DFT results

According to HISS, a Se vacancy with added NH near the interface of amorphous HfO2 on monolayer WSe2 (1.6 Å from interface 1, on the WSe₂ monolayer side) (remark: one site in one model; a metastable level in HSE06; the passivant doesn't stay bonded at the defect; the same calculation in HSE06 missed its lab check) has a defect level (-1/-2) above the valence band edge of monolayer WSe₂ of 1.55 eV.